| crystal | space group | case | theory | result |
|---|---|---|---|---|
| Cd2MgTe3 | P3m1, no. 156 | ε_biax = +1% in the (0001) plane | GGA-PBEsol | out-of-plane strain ε_⊥ for the (0001) orientation -0.851 % |
| WSnO5 | Pmc2_1, no. 26 | uniaxial strain ε = +1% along [001] | r²SCAN | maximum first-shell O–neighbour separation r_max 1.975 Å; mean strain normal to the load axis -0.098 % |